optB88-vdW//rev-vdW-DF2 predicts that the reaction cyclo[CH(SiCl2)CHCHCHCH]* → cyclo[CH(SiCl)CHCHCHCH]* + Cl* on Sc/Si-terminated ScSi(010) (axes c < a < b) (remark: not checked against measurements) has a Δ_rE for separately adsorbed species of -0.24 eV.

RPBE//rev-vdW-DF2 gives H atom transfer from adsorbed CH3CH(CH3)NH2 to the Al-terminated Ni2Al3(10-11) surface, leaving CH3CH(CH3)NH* (remark: not checked against measurements) a Δ_rE for separately adsorbed species of -0.83 eV.

r²SCAN+rVV10//rev-vdW-DF2 predicts that the reaction SiHCl3* → SiHCl2* + Cl* on Ni-terminated δ-Ni2Si(100) (axes b < a < c) precovered with 2.9 CH2CHCH2 per nm² (1.05 nm² cell) (remark: not checked against measurements; the layer rearranges into a higher form than its reference, and a lower one may exist; a pose with a barely broken bond is lower; an adsorbed state may be short-lived) has a Δ_rE for separately adsorbed species of -0.71 eV.

RPBE//rev-vdW-DF2 predicts that the reaction HCl* → Cl* + H* on Al/Rh-terminated RhAl(110) precovered with 6.9 Cl per nm² (1.01 nm² cell) (remark: not checked against measurements; an adsorbed state may be short-lived) has a Δ_rE for separately adsorbed species of -0.71 eV.

optB88-vdW//rev-vdW-DF2 predicts that HCN* → CH* + N* on Ir(111) precovered with 3.9 N/nm² (1.03 nm² cell) (remark: not checked against measurements) has a Δ_rE for separately adsorbed species of -0.14 eV.

r²SCAN+rVV10 predicts that the etch step (*P)2(*PH)GaCl → the surface without it + GaCl(g) (GaCl leaving; once the site has reacted with 1 HCl) on clean GaP(110) surface (1.25 nm² cell) (remark: not checked against measurements) has a net reaction energy after product desorption of 3.31 eV and an E_des of the gaseous product of 1.30 eV.

r²SCAN+rVV10 predicts that the etch step CCl4(g) → CCl (on 4 Ni) + 3 Cl (each on 4 Ni) (CCl4 breaking its C-Cl bond) on clean Ni(100) slab (0.96 nm² cell) (remark: not checked against measurements) has a reaction energy from the separated reactants to the product of -9.01 eV.

PBE0-D3(BJ) on r²SCAN+rVV10 geometries predicts that the reaction Ti-O + HBr → Ti-Br + H-O of one molecule with one Ti-O bond in amorphous TiO2 (at one 2.08 Å bond picked for a low transition state and for a low product, with the attacked Ti bonded to 5 O, and the leaving O to 2 Ti at an angle of 143° to the bond) (remark: the same calculation in r2SCAN+rVV10 missed its lab check on reaction energies; a learned potential made the glass; other bonds change too; the search is unsure in glasses with a metal; the molecule falls apart with no barrier; the attacked bond doesn't fully break) has an E(product) − E(empty glass) − E(free molecule) of -0.62 eV.

r²SCAN+rVV10 predicts that the ligand transfer F* + SiF2Cl2 → Cl* + SiF3Cl, which hands Cl to a top La atom (originally bonded to 9 F) on (0001) facet of LaF3 (1.33 nm² cell) (remark: not checked against measurements; other bonds change too) has an E(separated products) − E(most strongly bound state found) of 0.86 eV.

rev-vdW-DF2 gives H atom transfer from adsorbed CH3C(CH2)NH2 to the Al-terminated NiAl(100) surface, leaving CH2C(CH2)NH2* (remark: not checked against measurements) a Δ_rE for separately adsorbed species of 0.18 eV.

optB88-vdW//rev-vdW-DF2 gives H2O* → OH* + H* on Ru(10-15) with 1.2 nm⁻² of preadsorbed 1,3-cyclohexadiene (1.69 nm² cell, chd: 1,3-cyclohexadiene) (remark: not checked against measurements) a Δ_rE for separately adsorbed species of -0.82 eV.

r²SCAN+rVV10//rev-vdW-DF2 predicts that the reaction Si3H8* → SiH3SiH2* + SiH3* on Si-terminated CoSi2(111) precovered with 0.7 iPr-dad per nm² (1.49 nm² cell, iPr-dad: 1,4-diisopropyl-1,4-diazabutadiene) (remark: not checked against measurements) has a Δ_rE for separately adsorbed species of -1.88 eV.

r²SCAN+rVV10 predicts that the etch step Cl2(g) → Cl (held as an anion, near the surface but with no covalent bond to it) + Cl (on the site's neighbour Si), with the surface's Si-Si parted, and Si-H formed (the first reaction of Cl2 near the Si-Si chain bond of (*Si)(*SiH)2SiH) on H/Si(110) at a coverage of one H on every top-layer Si atom (1.25 nm² cell) (remark: not checked against measurements; the path was followed in a higher electronic state) has a reaction energy from separated reactants to product of 0.15 eV.

rev-vdW-DF2 predicts that Mo(CO)5* → Mo(CO)4* + CO* on the Mo/Si-terminated tetragonal MoSi2(110) surface (remark: this method puts whole depositions too far uphill; a pose with a barely broken bond is lower; a ligand is bound by another atom than usual) has a Δ_rE for separately adsorbed species of -1.29 eV.

rev-vdW-DF2 on r²SCAN+rVV10 geometries predicts that the reaction Si-CH3 + CH3OH → Si-OCH3 + CH4 of one molecule with one Si-CH3 bond in porous organosilicate glass (SiCOH) with two methyl groups to three Si (modelled as Si27C18O45H54) (at one 1.85 Å bond picked for a low product, with the attacked Si bonded to 3 O and 1 C, and the leaving C to 3 H and 1 Si at angles of 111°, 111° and 112° to the bond) (remark: the same calculation in r2SCAN+rVV10 missed its lab check on reaction energies; the glass is a bond-switching model) has a reaction energy E_rxn (w.r.t. the isolated molecule and bare glass, by-product outgassed, negative if downhill) of -1.18 eV.

r²SCAN+rVV10 gives the reaction S-S + H2O → S-OH + H-S of one molecule with one S-S bond in vitreous GeS2 (at one 2.05 Å bond picked as typical, with the attacked S bonded to 1 S and 1 Ge, and the leaving S to 1 S and 1 Ge at an angle of 101° to the bond) (remark: this method missed its lab check on reaction energies; a learned potential made the glass) an E(product) − E(empty glass) − E(free molecule) of 0.71 eV.

r²SCAN+rVV10//rev-vdW-DF2 predicts that AlH(CH3)2* → AlH(CH3)* + CH3* on the Al/Cu-terminated η2-CuAl(001) surface, indexed with b < c < a (remark: this method puts whole depositions too far uphill) has a Δ_rE for separately adsorbed species of -0.08 eV.

RPBE//rev-vdW-DF2 gives Br atom transfer from adsorbed SiHBr3 to the Si-terminated Mo5Si3(110) surface, leaving SiHBr2* (remark: not checked against measurements) a Δ_rE for separately adsorbed species of -1.84 eV.

r²SCAN+rVV10 gives the reaction O-H* + Ga(NMe2)3 → O-Ga(NMe2)2* + HNMe2 (first ligand exchange) on bixbyite In2O3(111) ALD starting surface with 3.4 bridging hydroxyls (OH) per nm² (1.78 nm² cell) (remark: not checked against measurements; the path is probably at a poor site) an E(separated products) − E(separated reactants) of -2.09 eV and an E_rxn with the gaseous product still adsorbed, relative to the separated reactants of -1.92 eV.

rev-vdW-DF2 predicts that the reaction Mo(CH2CHCH2)Cp(CO)2* + H* → MoCp(CO)2* + CH3CHCH2* on Mo(111) (remark: this method puts whole depositions too far uphill) has a Δ_rE for separately adsorbed species of -0.34 eV.

RPBE//rev-vdW-DF2 gives Ti–ligand bond scission on N/Ti-terminated TiN(100) (Ti(cyclo[CCHCHCHCH])* → Ti* + cyclo[CCHCHCHCH]*) (remark: this method puts whole depositions too far uphill) a Δ_rE for separately adsorbed species of 2.86 eV.

optB88-vdW//rev-vdW-DF2 predicts that the dissociation of adsorbed SiHCl3 into adsorbed SiHCl2 and Cl on the F-covered, Si-terminated NbSi2(10-12) surface (16.3 F nm⁻²) (1.53 nm² cell) (remark: not checked against measurements; the surface itself rearranges; the layer rearranges into a higher form than its reference, and a lower one may exist; an adsorbed state may be short-lived; the layer has a lower arrangement that the search missed; may include a further rebuilding of the surface) has a Δ_rE for separately adsorbed species of 1.44 eV.

rev-vdW-DF2 gives the reaction Al(CH3)I* → Al(CH3)* + I* on Al/Cu-terminated θ-CuAl2(101) (remark: this method puts whole depositions too far uphill) a Δ_rE for separately adsorbed species of -0.13 eV.

RPBE//r²SCAN+rVV10 gives the etch step *Ga + *OH + HF(g) + HF(g) → *Ga-F + HF(g) + H2O(g) (HF turning OH into H2O, with a second HF as the proton's relay) on GaN(0001), with OH on three in four of the top Ga atoms and H2O on the rest (1.05 nm² cell) (remark: not checked against measurements; the polar slab has an unscreened field; the surface is metastable, as it has a lower form) an energy of reaction between the separated reactants and the separated products of -0.40 eV, a ΔE_rxn (separated reactants → separated products, most favourable site found) of -0.47 eV, an energy change from the separated reactants to the products as adsorbed, desorption not included of -0.13 eV and an energy to desorb both gaseous products of -0.27 eV.